{"compound": "Sn5Se4", "space_group": "#14", "method": "r2SCAN + spin-orbit coupling", "valence spin splitting [meV]": 0.00, "valence spin splitting coefficient α [eV Å]": 0.00, "conduction spin splitting [meV]": 0.00, "conduction spin splitting coefficient α [eV Å]": 0.00}
{"compound": "Ga2SiO4F2", "space_group": "#62", "method": "r2SCAN + spin-orbit coupling", "valence spin splitting [meV]": 0.00, "valence spin splitting coefficient α [eV Å]": 0.00, "conduction spin splitting [meV]": 0.00, "conduction spin splitting coefficient α [eV Å]": 0.00}
{"compound": "C15H15FN2O2", "space_group": "P-1", "method": "r2SCAN + spin-orbit coupling", "valence spin splitting [meV]": 0.00, "valence spin splitting coefficient α [eV Å]": 0.00, "conduction spin splitting [meV]": 0.00, "conduction spin splitting coefficient α [eV Å]": 0.00}
{"compound": "PdLiNaF6", "space_group": "#102", "method": "r2SCAN + spin-orbit coupling", "valence spin splitting [meV]": 0.00, "conduction spin splitting [meV]": 0.00}
{"compound": "TiAgCsF6", "space_group": "#149", "method": "r2SCAN + spin-orbit coupling", "valence spin splitting [meV]": 3, "conduction spin splitting [meV]": 0.00}
{"compound": "Cs3TlO2", "space_group": "Pmmn", "method": "r2SCAN + spin-orbit coupling", "valence spin splitting [meV]": 0.00, "valence spin splitting coefficient α [eV Å]": 0.00, "conduction spin splitting [meV]": 0.00, "conduction spin splitting coefficient α [eV Å]": 0.00}
{"compound": "PdLi2P2O7", "space_group": "#74", "method": "r2SCAN + spin-orbit coupling", "valence spin splitting [meV]": 0.00, "valence spin splitting coefficient α [eV Å]": 0.00, "conduction spin splitting [meV]": 0.00, "conduction spin splitting coefficient α [eV Å]": 0.00}
{"compound": "SrPtP2O8", "space_group": "#15", "method": "r2SCAN + spin-orbit coupling", "valence spin splitting [meV]": 0.00, "valence spin splitting coefficient α [eV Å]": 0.00, "conduction spin splitting [meV]": 0.00, "conduction spin splitting coefficient α [eV Å]": 0.00}